formula	space group	case	functional	result
ScAlN2	P3m1, no. 156	at 6 GPa	PET-OMat-S (machine-learned potential)	mean atomic volume 12 A^3/atom
NiInSn	Cm, no. 8	-	DFT-PBEsol	mean atomic volume 19 A^3/atom
Ba3ZrTi2O9	Pmm2, no. 25	at 16 GPa	DFT-r2SCAN	electron band mass 0.81 mₑ
LaYO3	P3m1, no. 156	on the lattice of LaScO3	GW (G0W0@PBEsol)	calculated lowest direct bandgap 6.151 eV